Calculated properties

According to PBEsol ΔSCF on HSE06 geometries, a Si atom (bonded to 1 F at 1.62 Å, 1 N at 1.74 Å and 2 Si at 2.33 to 2.36 Å; bonded to the added F; 1.3 Å into the Si from the interface) at a regular Si-Si bond with added F (charge -1; 1.2 Å into the Si from the interface) in a stack of nitrided SiO2 on Si(001) (remark: atoms' shifts narrowly missed their lab check; one small model of the interface; atoms move off their sites; the frozen core made Si's shifts 12% too large in test molecules) has a Si 2p core-level shift relative to the same atom in the defect-free structure of 0.47 eV, an initial-state Si 2p binding energy shift relative to the same atom in the defect-free structure of 0.07 eV and a core-hole screening contribution to the Si 2p shift with respect to the same atom in the absence of the defect of 0.40 eV.